DFT results

With WC, we obtain for rhombohedral Ga3InSb5Ti in R3m a net magnetization of 0.10 μB/atom.
With DFT-PBEsol, we obtain for MnTaGaC in P-3m1 a net magnetization of 0.54 μB/atom.
With r²SCAN+rVV10, we obtain for trigonal manganese thiogallate in P-3m1 (remark: not the ground state) a net magnetization of 0.71 μB/atom.
Calculations on monoclinic HfI6V in C2/m (under biaxial strain of +1.5% in the (0001) plane, other dimensions fixed) with HSE06+D3(BJ) yield a net magnetization of 0.00 μB/atom.
Calculations on tetragonal Cu4NiRh2 in I4/mmm with DFT-HSE06 (remark: doubtful: the cell isn't fully relaxed) yield a net magnetization of 0.30 μB/atom.
With DFT-PBEsol, we obtain for LaBiRuAlO6 in R3 (at 3 GPa) a net magnetization of 0.10 μB/atom.
With DFT-HSE06, we obtain for monoclinic As3CdFeSbSn2 in Cm (remark: not the ground state) a net magnetization of 0.50 μB/atom.
With DFT-PBEsol, we obtain for monoclinic CdTe4V2 in C2/m (same cell size and shape as MgV2Te4) a net magnetization of 0.57 μB/atom.
Calculations on rhombohedral CdF6Ir in R-3 with DFT-r2SCAN yield a net magnetization of 0.12 μB/atom.
With DFT-HSE06, we obtain for trigonal Bi2MnO6 in P-31m (remark: not the ground state) a net magnetization of 0.56 μB/atom.
Calculations on monoclinic AgAl4Co4Ru in P2/m with DFT-HSE06 yield a net magnetization of 0.81 μB/atom.
With HSE06+D3(BJ), we obtain for monoclinic S4VZr in Cm (same cell size and shape as ZrMoS4) a net magnetization of 0.17 μB/atom.
Calculations on tetragonal Al2MnTe4 in I-42m with DFT-r2SCAN yield a net magnetization of 0.00 μB/atom.
With DFT (LDA), we obtain for CuNiH3 in Pm-3m (on the lattice of LiNiH3) a net magnetization of 0.00 μB/atom.
With r²SCAN+rVV10, we obtain for tetragonal CCrFe2Sn in P4/mmm (+3% axial strain in the [001] direction) a net magnetization of 1.39 μB/atom.
Calculations on tetragonal CoNNi2Pt in P4/mmm with M06-SX (remark: not the ground state; doubtful) yield a net magnetization of 0.25 μB/atom.